Simulation summary

crystal, system, functional, remark, result
2-atom nickel cluster on the (111) surface of copper, most stable horizontal arrangement, r²SCAN+rVV10, -, shortest Ni-Ni distance in the cluster 2.25 Å; min. distance to a surface copper atom 2.35 Å; net Bader charge of the cluster 0.07 e; Hirshfeld-partitioned net spin moment on the supported cluster 1.8 μB; energy to detach the cluster from the support with its shape held frozen (positive if bound) 4.75 eV
Ni6 cluster adsorbed on clean ZrN(100), most stable horizontal arrangement, r²SCAN+rVV10, the flat form isn't level, shortest Ni-Ni distance in the cluster 2.30 Å; min. distance to a surface nitrogen atom 1.86 Å; net Bader charge of the cluster -1.57 e; Hirshfeld-partitioned net spin moment on the supported cluster 2.8 μB; energy to detach the cluster from the support with its shape held frozen (positive if bound) 11.49 eV
6-atom Ni cluster on α-SiO2(101) (cristobalite) with a surface F density of 4.9 nm⁻², most stable horizontal arrangement, r²SCAN+rVV10, the flat form isn't level, shortest Ni-Ni distance in the cluster 2.21 Å; min. distance to a surface oxygen atom 1.94 Å; net Bader charge of the cluster 0.64 e; Hirshfeld-partitioned net spin moment on the supported cluster 6.1 μB; energy to detach the cluster from the support with its shape held frozen (positive if bound) 1.08 eV
adsorbed nickel cluster of 6 atoms on clean α-Al2O3(0001), most stable three-dimensional or standing geometry, r²SCAN+rVV10, -, shortest Ni-Ni distance in the cluster 2.23 Å; min. distance to a surface oxygen atom 1.94 Å; net Bader charge of the cluster -0.02 e; Hirshfeld-partitioned net spin moment on the supported cluster 6.0 μB; energy to detach the cluster from the support with its shape held frozen (positive if bound) 6.91 eV
adsorbed nickel cluster of 2 atoms on clean monoclinic HfO2(-111), most stable horizontal arrangement, r²SCAN+rVV10, -, shortest Ni-Ni distance in the cluster 2.33 Å; min. distance to a surface oxygen atom 1.97 Å; net Bader charge of the cluster 0.20 e; Hirshfeld-partitioned net spin moment on the supported cluster 2.0 μB; energy to detach the cluster from the support with its shape held frozen (positive if bound) 3.89 eV
3-atom nickel cluster on the (111) surface of aluminum, most stable horizontal arrangement, r²SCAN+rVV10, -, shortest Ni-Ni distance in the cluster 2.40 Å; min. distance to a surface aluminum atom 2.25 Å; Hirshfeld-partitioned net spin moment on the supported cluster 0.0 μB; energy to detach the cluster from the support with its shape held frozen (positive if bound) 8.65 eV
supported Ni_5 cluster on θ-TaN(0001) terminated by a complete NH layer at the next N positions, most stable horizontal arrangement, PBEsol, "a lower flat form between the capping groups may have been missed; the program warned about an electronic state; the flat form may be barely stable, or a saddle; an idealized termination", shortest Ni-Ni distance in the cluster 2.16 Å; min. distance to a surface hydrogen atom 2.10 Å; net Bader charge of the cluster -0.23 e; Hirshfeld-partitioned net spin moment on the supported cluster 5.3 μB; energy to detach the cluster from the support with its shape held frozen (positive if bound) 0.99 eV
a 5-atom Ni cluster on bare β-Si3N4(0001), lowest heaped or upright form, r²SCAN+rVV10, "the surface is metastable, as it has a lower form", shortest Ni-Ni distance in the cluster 2.29 Å; min. distance to a surface nitrogen atom 1.87 Å; net Bader charge of the cluster 1.21 e; Hirshfeld-partitioned net spin moment on the supported cluster 5.3 μB; energy to detach the cluster from the support with its shape held frozen (positive if bound) 12.50 eV